Calculated properties

1. surface dissociation step N2H4(ad) → 2 NH2(ad) on molybdenum(321): RPBE//rev-vdW-DF2 barrier height from the adsorbed reactant to the transition state 0.12 eV, apparent activation energy relative to the gas-phase reactant -1.02 eV
2. dissociation step *Al(CH3)I2 → *AlI2 + *CH3 on the (111) facet of Cu: r2SCAN+rVV10//rev-vdW-DF2 (remark: the same calculation in rev-vdW-DF2 missed its lab check) barrier height from the adsorbed reactant to the transition state 1.33 eV, apparent activation energy relative to the gas-phase reactant -1.43 eV
3. bond scission of adsorbed CH2C(O)NC that gives CHC(O)NC* and H* on ruthenium (10-15): RPBE//rev-vdW-DF2 barrier height from the adsorbed reactant to the transition state 1.18 eV
4. Ta(CH3)3* → Ta(CH3)2* + CH3* on the N-terminated ε-TaN(10-11) surface: RPBE//rev-vdW-DF2 barrier height from the adsorbed reactant to the transition state 0.24 eV
5. reaction cyclo[CCHCHCHCHCH]* → cyclo[CCCHCHCHCH]* + H* on Si-terminated hexagonal MoSi2(10-11): RPBE//rev-vdW-DF2 barrier height from the adsorbed reactant to the transition state 1.24 eV
6. the reaction Al(CH3CH(CH2)CH3)(EtCp)* → Al(EtCp)* + CH3CH(CH2)CH3* on Al/Ni-terminated NiAl(110): r2SCAN+rVV10//rev-vdW-DF2 (remark: the same calculation in rev-vdW-DF2 missed its lab check) barrier height from the adsorbed reactant to the transition state 0.31 eV
7. the reaction Ta(CH3CH(CH2)CH3)F4* → TaF4* + CH3CH(CH2)CH3* on Al-terminated Al3Ta(110): r2SCAN+rVV10//rev-vdW-DF2 (remark: the same calculation in rev-vdW-DF2 missed its lab check; the barrier may be too low, as DFT didn't follow the whole path) barrier height from the adsorbed reactant to the transition state 0.67 eV
8. the reaction CH3CH2CH* → CH3CH2C* + H* on Al-terminated Al3Ti(110): RPBE//rev-vdW-DF2 barrier height from the adsorbed reactant to the transition state 0.61 eV